Computed values

| compound | space group | case | method | result | experiment |
|---|---|---|---|---|---|
| NaYZr₂O₆ | #225 | - | optB88-vdW | mean electron effective mass 0.52 m_e | - |
| Zn2Ga2O5 | P63/mmc | - | DFT-PBEsol | density 5.912 g/cm³; mean distance to the nearest neighbour 1.947 Å; lattice constant a 3.184 Å; lattice constant c 22.41 Å; mean distance from the Ga site to its first shell of neighbours 1.995 Å | - |
| La₂NiZnO₆ | #148 | under uniaxial strain of +1.5% in the [0001] direction | MACE-MPA-0 (machine-learned potential) | energy relative to the unstrained cell 1.471 meV/atom; uniaxial stress, positive in tension 2.598 GPa | - |
| CrNiTe₂ | #164 | - | DFT-PBEsol | calculated band gap 0.00 eV | - |
| TiMoAl2 | P4/mmm | - | DFT-PBE | density of states within about 0.2 eV of the Fermi level 0.786 states/eV per atom; Drude plasma energy (mean over directions) 4.216 eV; Drude plasma energy (in the basal plane) 3.690 eV; Drude plasma energy (along c) 5.107 eV; resistivity times mean free path, ρλ (mean over directions) 12.71 10⁻¹⁶ Ω m²; resistivity times mean free path, ρλ (in the basal plane) 14.56 10⁻¹⁶ Ω m² | - |
| TiWCN | Cm | - | SCAN | density of states within about 0.4 eV of the Fermi level 0.376 states/eV per atom | - |
| MgZn₃Se₂Te₂ | #156 | - | PET-OMat-S (machine-learned potential) | bulk modulus 44 GPa | - |
| AlBNP | P-6m2 | +3% uniaxial strain along [11-20] | PBE0@PBE | calculated smallest direct gap 1.488 eV | - |
| La₂FeAlO₆ | #148 | biaxial ε∥ = -0.5%, (0001) plane | MACE-MPA-0 (machine-learned potential) | energy relative to the unstrained cell 0.636 meV/atom; mean in-plane stress, positive in tension -1.737 GPa | - |
| Nb₃WO₈ | #10 | +2% biaxial strain in (001), no Poisson relaxation | DFT-r2SCAN | mean distance to the nearest neighbour 2.022 Å; shortest distance from Nb to its first shell of neighbours 2.024 Å; longest distance from Nb to its first shell of neighbours 2.115 Å | - |
| InSb (indium monoantimonide) | #225 | same cell size and shape as InAs | DFT-r2SCAN | bulk modulus 138 GPa | unstrained InSb (F-43m): bulk modulus 46.2 GPa |
| LiGaC | F-43m | - | DFT-PBEsol | density 4.744 g/cm³ | - |